Ag<sub>3</sub>S<sub>4</sub>Ta in P-43n was studied in DFT (r2SCAN), where its average volume per atom equals 22.3 Å³/atom.